Q: What does PBE+D4 give for a sheet of BiSbS2I2 (space group Pmn21) (2 layers)?
A: The electron affinity (EA) is 4.0 eV.

Q: What does DFT-PBE give for a neutral vacant F site in silver subfluoride (Ag2F) (27-atom supercell, F-rich conditions)?
A: The defect formation energy is 2.7 eV.

Q: What does PET-OMat-S (machine-learned potential) give for a (11-20)-oriented surface of LiMoC2 (space group R-3m) (t_film = 6.1 Å)?
A: The surface energy per unit area is 1.0 J m⁻².

Task: estimate the DFT-PBEsol result for a (100)-oriented surface of WMoN2 (space group Pnnm) (t_film = 4.9 Å) (remark: doubtful: it includes the strain energy of another functional's geometry).
Answer: surface energy per unit area 2.2 J m⁻²

Q: What does HSE06@PBE give for a (0001)-oriented surface of beta-Ge3N4 (t_film = 4.6 Å)?
A: The theoretical minimum direct energy gap is 1.515 eV.

When HfO2 (phase not stated) is measured, the electron affinity is 2.5 eV.
Q: What does DFT-PBE give for a (100)-oriented surface of HfO2 (space group Pca2_1) (t_film = 7.9 Å)?
A: The electron affinity (EA) is 3.0 eV.

Q: What does DFT-PBE give for a (11-20)-oriented surface of CdZnO2 (space group R3m) (t_film = 5.0 Å)?
A: The VBM depth below vacuum is 5.7 eV.

Q: What does DFT-PBE give for a neutral vacant Ti site in TiSiC2 (space group P6_3mc) (32-atom host supercell, chemical potentials taken from the elemental phases)?
A: The defect formation energy is 7.1 eV.

Task: estimate the DFT-PBEsol result for V substituting for Si (site 6 of 6) in Si6CGe5 (space group P3m1) (1 in 18).
Answer: substitution energy 2.6 eV

In experiments on In2O3 (Ia-3), the electron affinity is 4.45 eV.
Task: estimate the HSE06@PBE result for a (0001)-oriented surface of rh-In2O3 (t_film = 4.9 Å).
Answer: electron affinity (EA) 4.1 eV

Task: estimate the DFT-PBE result for a neutral Ta vacancy in TaNb3C4 (space group Pm-3m) (32-atom cell).
Answer: average outward relaxation of the first-neighbor shell around the defect 0.025 Å and maximum displacement of a host atom from its unrelaxed position 0.068 Å

Q: What does DFT-PBE give for the (11-20) surface of delafossite LaCuO2 (space group R-3m) (5.7 Å film) (remark: doubtful: it includes the strain energy of another functional's geometry)?
A: The surface energy per unit area is 0.8 J m⁻².

Q: What does rSCAN give for a (100)-oriented surface of BSbO4 (space group I-4) (t_film = 4.8 Å)?
A: The electron affinity (EA) is 2.7 eV.

Task: estimate the rev-vdW-DF2 result for Cr substituting for Mo in MoNbSe4 (space group P-6m2) (1 in 4) (remark: doubtful).
Answer: cell length a 3.366 Å, lattice parameter c 12.85 Å, average of the 6 shortest interatomic distances from the doping site 2.478 Å and lattice volume change on a per-atom basis -0.961 %

Experimentally, Fe (δ, Im-3m) has a mean surface energy of 2.08 J/m² (at the melting point).
Task: estimate the MEAM (force field) result for the (001) surface of bcc Fe (space group Im-3m) (7.0 Å film).
Answer: surface energy per unit area 2.5 J m⁻²

Task: estimate the DFT-PBEsol result for a sheet of Sn2Pt2S4TeSe3.
Answer: heat of formation -0.3 eV per atom

Q: What does PBEsol+D3(BJ) give for an ultrathin sheet of Sb2Te3 (space group R-3m) (1 ML)?
A: The cleavage energy Ecl is 0.8 J m⁻².

Q: What does DFT-PBEsol give for a (001)-oriented surface of BaS2 (space group Cmcm) (t_film = 6.0 Å)?
A: The surface energy per unit area is 0.3 J m⁻².

Task: estimate the DFT-PBEsol result for Co2HfSi2 (space group I4/mmm).
Answer: cell length a 3.689 Å and lattice parameter c 9.523 Å

Q: What does DFT-PBEsol give for a (11-20)-oriented surface of AlB2-type YB2 (t_film = 8.2 Å)?
A: The mean density of states in a window of roughly ±0.2 eV centred on EF is 0.364 states/eV per atom.

Task: estimate the DFT (LDA) result for a (11-20)-oriented surface of ZnSiN2 (space group R3m) (t_film = 9.3 Å).
Answer: VBM depth below vacuum 5.6 eV

Task: estimate the DFT-PBEsol result for a (010)-oriented surface of GaAlAs2 (space group Cm) (t_film = 8.0 Å).
Answer: VBM depth below vacuum 5.4 eV

Task: estimate the LAK result for Sn2SSe3 (space group P2_1/m) (remark: doubtful: it includes the strain energy of another functional's geometry).
Answer: heat of formation -0.4 eV per atom

Task: estimate the DFT (LDA) result for a (11-20)-oriented surface of PbSnTe2 (space group R-3m) (t_film = 6.7 Å).
Answer: average distance from each atom to its closest neighbor 3.065 Å, film thickness measured between the outermost atomic centers 4.298 Å and min. internuclear distance 3.042 Å

Task: estimate the DFT-r2SCAN result for a neutral vacant Zn site (site 3 of 4) in CdZn4O5 (space group Cm) (30 atoms per supercell).
Answer: total spin magnetic moment of the cell 2 μ_B and largest local spin magnetic moment μ_spin 0.381 μ_B

Q: What does DFT-PBEsol give for HfTa7C5 (space group R3m)?
A: The heat of formation is -0.7 eV per atom.

Task: estimate the DFT-PBEsol result for a neutral Ti vacancy in cubic SrTiO3 (space group Pm-3m) (35-atom cell).
Answer: total spin magnetic moment of the cell 3.998 μ_B and largest local spin magnetic moment μ_spin 0.291 μ_B

Task: estimate the DFT-PBEsol result for Mo substituting for Ta in TaNb2N3 (space group P-6m2) (site fraction 1/4).
Answer: cell length a 2.926 Å, lattice parameter c 8.561 Å, average of the 6 shortest interatomic distances from the doping site 2.197 Å and lattice volume change on a per-atom basis -0.658 %

Task: estimate the DFT-PBEsol result for the (010) surface of In2Al2N3P (space group Cm) (3.5 Å film).
Answer: VBM depth below vacuum 5.8 eV

Task: estimate the DFT-PBEsol result for ScAlN2 (space group P4/mmm).
Answer: V/N 10 Å3/atom

Task: estimate the DFT-PBEsol result for Al4AsP3 (space group P-43m).
Answer: me* 0.29 m0

Q: What does DFT-PBEsol give for a neutral Ga-on-P antisite in Ga3AlPAs3 (space group Pm) (32-atom cell, from the pure elements)?
A: The defect formation energy is 2.5 eV.